Simulation summary

cuprite cuprous oxide, Zn–vacancy complex (Zn_Cu–V_O), charge -1, atom: Cu with 1 O at 1.94 Å, 2 Cu at 2.34 to 2.38 Å and 1 Zn at 2.58 Å, 1.5 Å from the defect | HSE06 ΔSCF on r2SCAN geometries (remark: such values missed their lab check, which had only other elements; less sure, as charge may have moved towards the hole) | binding-energy shift of the Cu 2p photoemission peak from its position in the defect-free material -0.80 eV
zinc blende GaN with Be on 4.17% of the cation sites and Zr on 4.17% of the cation sites, stress-free, one quasi-random Ga44Be2Zr2N48 cell | r2SCAN (remark: not checked against measurements) | a-axis length 4.501 Å
In-Ga-Zn oxide (amorphous, 2:3:1 metal atomic ratio), O atom (bonded to 3 In and 1 Zn; 3.58 Å from the defect) at an O vacancy (charge +2; the missing O was bonded to 4 In; nearest metals In at 2.0 Å, In at 2.3 Å, In at 2.3 Å, In at 2.4 Å and Ga at 3.8 Å) | HSE06 on r2SCAN geometries (remark: such values missed their lab check; a learned potential made the glass; includes a lasting rearrangement of the glass) | oxygen-17 quadrupolar coupling C_Q 1.31 MHz
Cl out-diffusion at Al-terminated Al3Ti(110), 1.4 Cl atoms/nm², from its most stable site 2.15 to 5 Å deep to that on the surface | r2SCAN+rVV10 on rescaled rev-vdW-DF2 geometries (remark: not checked against measurements; metastable, as a structure with a displaced host atom lies over 1 eV lower; the saddle leads to a state with a displaced host atom; not the effective barrier, as the route passes a lower minimum that would trap the atom) | energy of the saddle point relative to the starting site, without zero-point energy 0.05 eV
diamond cubic Si (Fd-3m), Ir on Si's site | r2SCAN with HSE06 band edges (remark: unreliable, as a larger cell changes the relaxation energy greatly) | reorganisation energy λ for hole capture by a centre of charge 0 0.22 eV
cleavage reaction N2H4(a) → 2 NH2(a) on the PF3-covered Mo(110) facet (3.6 PF3 per square nanometre), 1.12 nm² cell | harmonic transition-state theory on optB88-vdW//rev-vdW-DF2 (remark: the same calculation in rev-vdW-DF2 missed its lab check on clean surfaces' barriers; any barrier to entering the layer is left out) | log10 γ (reaction probability per gas-phase collision with the surface, no blocking by the layer, 300 °C) 0.0
excess helium atom in a-Ta36Si14N50, in one cell, at the highest saddle of the easiest endless path, with nearby atoms Ta 1.88, N 1.96, N 1.97, N 1.99, N 2.16, Ta 2.29, Ta 2.41 Å away, without zero-point energy | PBEsol on rescaled r2SCAN geometries (remark: not checked against measurements; a cell of the glass isn't fully settled; the settled glass's own saddles weren't calculated, which makes the barrier unsure; for H in metallic glasses such barriers are mostly above the measured ones; a learned potential made the glass) | solution energy plus diffusion barrier per atom, from He gas 3.19 eV | Ea,diff 2.66 eV
the intermediate in the aqueous cleavage of the Si-O bond of Si(OH)3-OH by acetic acid, 3 further explicit waters, etchant at 1 mol/L, associative path; at this point: adduct | ωB97M-V/SMD//B3LYP-D4 | Si-O WBO (bond to leaving group) 0.43 | intrinsic atomic orbital (IAO) charge on the Si center 1.88 e | leaving O atom charge (IAO) -0.72 e
α-cristobalite SiO2(101) with 4.9 single silanols per nm², reaction O-SiHCl2* + H2O2 → O-SiHCl(OOH)* + HCl (co-reactant's ligand exchange; following O-H* + SiHCl3 → O-SiHCl2* + HCl; the grafted Si is bonded to one O of the surface), 1.63 nm² cell | transition-state theory on HSE06-D3(BJ)//r2SCAN+rVV10 (remark: r2SCAN+rVV10 missed its lab check on barriers; a higher saddle may lie on the way) | log10(r/s⁻¹) per free site from the gas at 1 Torr and 100 °C -0.7 | log10(r/s⁻¹) per free site from the gas at 1 Torr and 200 °C -0.7 | log10(r/s⁻¹) per free site from the gas at 1 Torr and 300 °C -0.6 | log10(r/s⁻¹) per free site from the gas at 1 Torr and 400 °C -0.6 | base-10 log of the elementary-step rate constant, in s⁻¹, from the adsorbed initial state at 100 °C 3.4 | base-10 log of the elementary-step rate constant, in s⁻¹, from the adsorbed initial state at 200 °C 5.0
Zn_2/ML-MoSe2 (ML = monolayer), lowest form found, unreacted with the surface | rev-vdW-DF2 (remark: the same calculation in r2SCAN+rVV10 missed its lab check) | island binding energy per atom with respect to well-separated adatoms (> 0 if bound) 0.05 eV | adatom detachment energy (one atom, final state an isolated adatom) 0.10 eV | energy per atom relative to the bulk metal 0.90 eV | cohesive energy per atom of the adsorbed cluster, including its bonding to the surface, vs. free atoms (positive = bound) 0.21 eV
Al4Sb3As (P-43m), Sn on As's site, an ordered alloy | HSE06 (remark: not checked against measurements) | maximum stable charge state 0.00 e | lower limit of the stable charge states -1 e
wurtzite aluminum nitride, substitutional Mo impurity at the Al site (Mo_Al), net spin 0 μB at charge +3 and 1 μB at charge +2 | r2SCAN (remark: such energies were too low in their lab check) | vertical emission energy for radiative capture of an electron by the defect in charge state +3 3.60 eV | vertical photoionization energy for hole emission from charge state +3 1.31 eV
wurtzite GaN with Zn on 8.33% of the cation sites and Hf on 8.33% of the cation sites, (0001) film at +2% biaxial strain, one quasi-random Ga40Zn4Hf4N48 cell, uniform polarization reversal through the layered hexagonal structure | r2SCAN+rVV10 (remark: not checked against measurements) | ferroelectric switching barrier 359.8 meV per formula unit | energy offset of the reversed-polarization state from the starting state, without dopant migration -0.7 meV per formula unit | Psp (half the switching charge along c) 119.0 μC cm⁻²
gas-phase ligand exchange Hf(N(CH3)2)4 + AlI3 → Hf(N(CH3)2)3I + Al(N(CH3)2)I2 | PW6B95-D3(BJ)//ωB97X-D3(BJ) (remark: not checked against measurements) | ΔHr(T = 298 K) -71.0 kJ mol⁻¹
cleavage of CH3CH* into CH3C* and H* on Al/Cu-terminated η2-CuAl(001) (setting with b shortest and a longest) | rev-vdW-DF2 (remark: this method missed its lab check) | Ea from the adsorbed reactant 1.66 eV
Sn at the fcc Ir Σ7 (321)[-111] symmetric tilt GB, one solute atom per 0.83 nm² | r2SCAN (remark: not checked against measurements) | segregation energy to the free surface, referenced to a substitutional solute in bulk Ir, without solute migration to another surface site after cleavage (negative favours segregation) -2.47 eV
alpha-quartz germanium dioxide, Al–Y complex (Al_Ge–Y_Ge), charge -1, spin 1/2, about C1 symmetry, nucleus: O with 1 Al at 1.81 Å and 1 Y at 2.22 Å, with the most spin | PBEsol on HSE06 geometries | Fermi contact hyperfine coupling a_iso of ¹⁷O -20.8 MHz | axial component of the ¹⁷O hyperfine tensor, (A∥ − A_iso)/2 -103 MHz | ¹⁷O quadrupolar coupling constant CQ -12.4 MHz | site spin magnetisation (Voronoi-cell integration) 0.723 electrons
wurtzite gallium nitride, Fe–Be complex (Fe_Ga–Be_i), charge +1, Cs symmetry, local vibrational mode: the highest of 7 | RPBE at r2SCAN's lattice | ω_harm 922 cm-1
an O vacancy with 2 N in place of 2 O beside it near the interface of amorphous SiO2 on amorphous InGaZnO4 (model 2), 0.5 Å into the amorphous InGaZnO4 from interface 2 | HSE06 (remark: one site in one model; involves a charge at which two N have bonded as N2 or its anion; the defect moves or rebonds away from this site) | net spin moment, q = +6 0.00 μB
ScCp2Cl adsorbed on Al/Sc-terminated Al3Sc(111) precovered with 10.3 H per nm², 2.03 nm² cell | rev-vdW-DF2 | net adsorbate charge (Bader partitioning of the electron density) -0.09 e | change in work function due to adsorption -0.22 eV | highest harmonic vibrational frequency of the adsorbate 3152 cm-1
initially bare rutile SnO2(110), after replacing 3.1 O per nm² by S, reaction O(surface) + H2S(g) → S(surface) + H2O(g), 1.29 nm² cell | rev-vdW-DF2//r2SCAN+rVV10 (remark: not checked against measurements; sensitive to the slab's thickness) | average ΔE of reaction over the coverage range from zero to the present coverage -0.58 eV | average reaction energy from 2.3 per nm² to this coverage -0.48 eV
hafnium silicate (HfSiO4) (I41/amd, no. 141), Mn interstitial (Mn_i) | DD-RSH-CAM | shortest Mn–O bond length, q = +4 1.83 Å | shortest Mn–O bond length, q = +3 1.83 Å | shortest Mn–O bond length, q = +2 1.96 Å | shortest Mn–O bond length, q = +1 2.00 Å | shortest Mn–O bond length, q = 0 2.03 Å | shortest Mn–O bond length, q = -1 2.05 Å
hydroxylated β-Ga2O3(010) with 5.8 terminal and 5.8 bridging OH/nm², reaction O-In(acac)2* + H2O → O-In(OH)(acac)* + Hacac (co-reactant's ligand exchange; following O-H* + In(acac)3 → O-In(acac)2* + Hacac; the grafted In is bonded to one O and two OH of the surface), 1.37 nm² cell | transition-state theory on r2SCAN+rVV10 (remark: this method missed its lab check on barriers; a higher saddle may lie on the way; a lower path may exist; the barrier may be largely the molecule's release from another site; the reference surface relaxed to a lower form) | log10(rate/s⁻¹) per free site from the gas at 1 Torr, 200 °C -5.1 | log10(rate/s⁻¹) per free site from the gas at 1 Torr, 300 °C -3.9 | log10(rate/s⁻¹) per free site from the gas at 1 Torr, 400 °C -3.1 | log10[k(100 °C)/s⁻¹], starting from the adsorbed state -8.4 | log10[k(200 °C)/s⁻¹], starting from the adsorbed state -3.9 | log10[k(300 °C)/s⁻¹], starting from the adsorbed state -0.9
amorphous In-Zn oxide (In:Zn = 1:3), In atom (bonded to 5 O; 3.37 Å from the defect) at an O vacancy holding two H (charge 0; as two H on metals; the missing O was bonded to 4 Zn; nearest metals Zn at 1.7 Å, Zn at 2.0 Å, Zn at 2.5 Å, Zn at 3.1 Å and Zn at 3.4 Å) | LAK on r2SCAN geometries (remark: such values missed their lab check, which had only other elements; a learned potential made the glass; includes a lasting rearrangement of the glass) | C_Q(¹¹⁵In) -236 MHz